Calculations on K2RhTe3O12 (space group R-3m) with r2SCAN shifted to the HSE06 gap yield a long-wavelength limit of the optical refractive index n_∞ of 2.08, an optical permittivity ε_opt of 4.32, a n at 589 nm of 1.74, a double refraction at long wavelengths of 0.196, a birefringence at 589 nm of 1.091 and a threshold energy for direct absorption of 1 per micrometer of 1.85 eV.

Calculations on Ta₄V₂C₃As₃ (space group C2/c, monoclinic) with r²SCAN yield an average Bader volume of Ta of 12.3 Å3, an average Bader volume of V of 9.1 Å3, an average Bader volume of C of 11.8 Å3 and an average Bader volume of As of 19.6 Å3.